Simulation summary

DFT-PBEsol run on Mg2Zn3Se5 [I-4m2], (100) surface, 6.1 Å film finished: VBM depth below vacuum = 5.57 eV
DFT-PBEsol run on rhombohedral Mg3Zn5O8 [No. 160], neutral vacancy on the Zn sublattice (site 4 of 5), 48-atom cell (remark: doubtful: the moment doesn't fit the electron count, so bands are partly filled on this k-mesh) finished: total spin magnetic moment of the cell = 1.75 μ_B, highest spin magnetic moment among all atomic sites = 0.324 μ_B
SevenNet-0 (machine-learned potential) run on tetragonal Mg4Rh3Cu (100) [No. 139], 10.9 Å film finished: surface energy = 1.37 J m-2
PBEsol+DMFT run on hexagonal VCrIr6 [No. 187] finished: maximum dynamically screened moment of a d shell in the paramagnetic state = 0.348 μ_B, maximum short-time (τ = 0) d-shell moment = 2.062 μ_B
PBEsol+D3(BJ) run on triclinic Pb2AuI7 [No. 2] (remark: doubtful) finished: electron band mass = 0.64 mₑ
DFT-PBEsol run on monoclinic TaRuSi [No. 11] finished: density of states within about 0.4 eV of the Fermi energy = 0.628 states/eV per atom, Voigt–Reuss–Hill shear modulus = 100.6 GPa, aggregate Young's modulus Y (VRH) = 266.8 GPa, Poisson's ratio νH in the Hill approximation = 0.327, polycrystalline longitudinal sound velocity = 5.733 km s⁻¹, aggregate shear-wave velocity VS = 2.909 km s⁻¹
rev-vdW-DF2 run on monoclinic ScBiSb2S6 [No. 8] finished: electron band mass = 0.53 mₑ
HISS run on rhombohedral IrCo2NiGa4 (11-20) [No. 166], 4.1 Å film (remark: doubtful) finished: spin polarization P close to the Fermi level = 13.48 %
DFT (LDA) run on Pb8S4Te3Se, two-dimensional crystal (remark: doubtful) finished: VBM depth below vacuum = 4.60 eV
DFT-PBEsol run on AgBC4N4 [P-43m], Pd substituting for Ag, 1 in 4 finished: total spin magnetic moment of the cell = 1 μ_B, highest spin magnetic moment among all atomic sites = 0.693 μ_B
DFT-r2SCAN run on monoclinic Fr2AlSb2 [No. 15], neutral Al-on-Sb antisite defect, 30-atom cell, from the pure elements (remark: doubtful: a reported test of magnetic order or of stability may not show what is said of it) finished: formation enthalpy = 0.73 eV
r2SCAN+D3(BJ) run on ZrSn3S5Se3 [P3m1], Te substituting for S (site 3 of 5), 1 in 15 finished: substitution energy = 1.29 eV
DFT (LDA) run on cinnabar (HgS) [P3221], W substituting for Hg, 1 in 12 finished: total spin magnetic moment of the cell = 1.999 μ_B, highest spin magnetic moment among all atomic sites = 1.107 μ_B
rev-vdW-DF2 run on tetragonal Mg5Zn (110) [No. 123], 6.7 Å film (remark: doubtful: it includes the strain energy of another functional's geometry) finished: surface energy = 0.77 J m-2
MACE-MPA-0 (machine-learned potential) run on rhombohedral NiTeS2 (11-20) [No. 166], 5.1 Å film finished: surface energy = 0.36 J m-2
DFT-r2SCAN run on infinite-layer SrCuO2, Cu-site Te, 1 in 8 (remark: doubtful: the average over energy may be far from the value at the Fermi level itself, and can even change the other way) finished: density of states within about 0.4 eV of the Fermi energy = 0.145 states/eV per atom
DD-PBE0 run on RbNaS [P4/nmm], Ag substituting for Na, 1 in 8 finished: calculated largest eigenvalue gap in the neighborhood of the Fermi level = 3.889 eV, calculated energy gap between occupied and unoccupied states = 3.889 eV
DFT-PBEsol run on tetragonal MgIn2SnAs4 [No. 121], In-site Ge, 1 in 10 finished: substitution energy = 0.98 eV
DFT-PBEsol run on tetragonal Ta4CoAl [No. 124] finished: density of states within about 0.4 eV of the Fermi energy = 0.855 states/eV per atom, Voigt–Reuss–Hill shear modulus = 98.90 GPa, aggregate Young's modulus Y (VRH) = 255.2 GPa, elastic stiffness coefficient c11 = 315.6 GPa, elastic stiffness coefficient c12 = 165.5 GPa, elastic stiffness coefficient c13 = 119.1 GPa
DFT-PBEsol run on monoclinic Hg3STe2 [No. 8] finished: V/N = 31.4 Å³/atom
DFT (LDA) run on cubic YSc3Al4 [No. 229] finished: density of states within about 0.4 eV of the Fermi energy = 0.534 states/eV per atom
vdW-DF3-opt1 run on trigonal ZrTiN2 [No. 164] finished: density of states within about 0.4 eV of the Fermi energy = 0.378 states/eV per atom
vdW-DF-cx run on B2 PtAl [Pm-3m], (110) surface, 4.3 Å film finished: density of states within about 0.2 eV of the Fermi energy = 0.592 states/eV per atom
DFT-r2SCAN run on monoclinic Ag2FeSnSe2S2 [No. 7] (remark: not the ground state; doubtful: it includes the strain energy of another functional's geometry) finished: formation energy per atom = -0.34 eV atom⁻¹